LiTlBi2O6 in No. 146 / r2SCAN / energy offset between the first and second valence bands: 1.24 eV
Pt2Mo-type MoNi2 / r2SCAN / Mo 4d contribution to N(EF) in states per eV per Mo atom: 0.80 / Ni 3d contribution to N(EF) in states per eV per Ni atom: 0.53
Ti5PtSb2 in No. 140 / r2SCAN / mean Bader basin volume V_Bader of Ti: 12.3 Å3 / mean Bader basin volume V_Bader of Pt: 24.0 Å3 / mean Bader basin volume V_Bader of Sb: 29.0 Å3
KTl2TaCl8 in No. 2 / r²SCAN+rVV10 / average Bader charge of K: 0.88 e / average Bader charge of Tl: 0.74 e / average Bader charge of Ta: 2.60 e / average Bader charge of Cl: -0.62 e